Calculated properties

According to optB88-vdW, NbS2Se2W (space group P-6m2, #187) has a D(E) averaged from about 0.4 eV below to about 0.4 eV above EF of 0.400 states/eV per atom.
According to GGA-PBE, a neutral Au-on-In antisite in Au2InGa2 (space group P63/mmc) (30-atom cell) has a D(E) averaged from about 0.4 eV below to about 0.4 eV above EF of 0.377 states/eV per atom.
At the TPSS level, PdPtSi (space group I-4m2, #119) shows a D(E) averaged from about 0.4 eV below to about 0.4 eV above EF of 0.418 states/eV per atom.
At the GGA-PBEsol level, the O_C defect in delta-tungsten monocarbide (-1.5% biaxial strain in the (0001) plane, 1/18 doping) shows a D(E) averaged from about 0.4 eV below to about 0.4 eV above EF of 0.105 states/eV per atom.
According to GGA-PBEsol, the Mn_Co defect in Al3Co (space group P4/mmm, #123) (1 out of 8) has a D(E) averaged from about 0.4 eV below to about 0.4 eV above EF of 0.499 states/eV per atom, a spin polarization near EF of -6.29 %, a total spin magnetic moment of the cell of 1.855 Bohr magnetons and a maximum local spin moment of 1.828 Bohr magnetons.
According to GGA-PBE, the V_Re (q = 0) defect in a sheet of MoReS4 (supercell of 36 atoms) has a D(E) averaged from about 0.4 eV below to about 0.4 eV above EF of 0.177 states/eV per atom.
At the LDA level, 4Hb-tantalum(IV) selenide (space group P63/mmc, #194) (remark: doubtful) shows a D(E) averaged from about 0.4 eV below to about 0.4 eV above EF of 0.544 states/eV per atom.
At the PBE+D3(BJ) level, the Se_i (q = 0) defect in Cu2OSe (space group P-4m2, #115) (supercell of 32 atoms) shows a D(E) averaged from about 0.4 eV below to about 0.4 eV above EF of 0.431 states/eV per atom.
According to GGA-PBEsol, the V_Cu (q = 0) defect in Be4CuZn (space group F-43m, #216) (supercell of 48 atoms) has a D(E) averaged from about 0.4 eV below to about 0.4 eV above EF of 0.153 states/eV per atom.
According to GGA-PBE, N2TiZr (space group R-3m, #166) has a D(E) averaged from about 0.4 eV below to about 0.4 eV above EF of 0.383 states/eV per atom.
According to GGA-PBEsol, the Nb_W defect in tetragonal tungsten silicide (space group I4/mmm, #139) (1 out of 9) has a D(E) averaged from about 0.4 eV below to about 0.4 eV above EF of 0.172 states/eV per atom.
At the PBE+rVV10L level, Mo2NbS8W (space group P1, #1) shows a D(E) averaged from about 0.4 eV below to about 0.4 eV above EF of 0.239 states/eV per atom.